DFT results

gaseous CoCp(CO)(thf), name: carbonyl(cyclopentadienyl)(tetrahydrofuran)cobalt by ωB97M-V//ωB97X-D3(BJ) (remark: spin-contaminated) -> contribution of cobalt 3d atomic orbitals to the molecular orbital holding the excess electron in the dissociated anion 70 %, contribution of cobalt 4s atomic orbitals to the molecular orbital holding the excess electron in the dissociated anion 21 %, spatial extent (rms radius) of the excess-electron orbital in the fragmented anion 1.3 Å
Ge(100)-(2×1) with every dimer capped by one OH and one H, the OH groups aligned on one side of the row, C atom (in C9H24HfN3; bonded to 3 H and N; one of 3 alike) of the adsorbed product of the step O-H* + Hf(NEtMe)4 → O-Hf(NEtMe)3* + HNEtMe, adsorbate coverage of 0.78 per nm² by PBEsol ΔSCF on r2SCAN+rVV10 geometries (remark: not checked against measurements; the product may have lower forms) -> C 1s CLS referenced to C bonded to 3 H and N in free Hf(NMeEt)4, average of 4 like atoms -0.35 eV
reaction Al(CH3)(Cp)* → Al(CH3)* + (Cp)* on Al-terminated D023-ZrAl3(110) by r2SCAN+rVV10//rev-vdW-DF2 (remark: the same calculation in rev-vdW-DF2 missed its lab check; no saddle, as the path falls straight to the products; the top lies below the separated reactants or products) -> Ea along the proposed path (from the adsorbed reactant) -0.08 eV
hexagonal lanthanum sesquioxide, aluminum–strontium defect pair (Al_La–Sr_La), charge 0, spin 1/2, about C1 symmetry, nucleus: O with 1 Al at 1.79 Å and 3 La at 2.49 to 3.24 Å, 2.74 Å from the atom with the most spin by r2SCAN on HSE06 geometries (remark: a lower, rearranged state exists) -> ¹⁷O NQCC 2.31 MHz, N↑ − N↓ in the atom's Voronoi cell 0.147 electrons
theta-aluminum(III) oxide, gallium–vacancy defect pair (Ga_Al–V_O), charge +1, spin 1/2, on the Al site with 4 O at a mean 1.77 Å and the O site with 3 Al at a mean 1.83 Å, about Cs symmetry, nucleus: O with 4 Al at 1.85 to 2.00 Å, 4.05 Å from the atom with the most spin by DD-PBE0 on HSE06 geometries (remark: this charge is never the stable one; the sign means little, as η is near 1) -> ¹⁷O NQCC -1.85 MHz
fluorinated (-111) surface of monoclinic ZrO2 with 18.0 F atoms per nm², reaction Zr(C2H5)3* + F* → Zr vacancy + ZrF(C2H5)3(g) at a top Zr atom (originally bonded to 6 F; already out on the surface, 6.4 Å from its lattice site), surface: rebuilt, cell area: 1.33 nm² by r2SCAN+rVV10 (remark: not checked against measurements; the last uptake includes an O atom's return to its site; the surface has many rebuilt forms, and lower ones may exist; the surface is metastable, as it has a lower form) -> etch product desorption energy 2.55 eV
hydroxylated (101) face of α-cristobalite SiO2 with 4.9 OH nm⁻² present as single silanols, band of the Si-O stretch of OH bonded to Si (mixed with the bend of OH bonded to Si; motion of the slab's own bonds; 6 modes per cell) at the reacting site before the step O-H* + SiMe2(NMe2)2 → O-SiMe2(NMe2)* + HNMe2, cell area 1.6 nm² by DFT (PBEsol) (remark: not checked against measurements; rough, from few k-points) -> in-plane IR intensity per cell (x + y) 740 km/mol
4H-SiC [P63mc], C on Si's site next to vanadium (V, which isn't a vacancy) on Si's site, 4H polytype, charge +1, on the Si site with 4 C at 1.88 to 1.89 Å and the Si site with 4 C at 1.89 to 1.90 Å, atom: V with 4 C at 1.91 to 1.97 Å, part of the defect by PBEsol ΔSCF on r2SCAN geometries (remark: such values missed their lab check, which had only other elements; less sure, as charge may have moved towards the hole) -> V 2p core-level binding-energy shift relative to vanadium (V) on the Si site at charge +1 -0.07 eV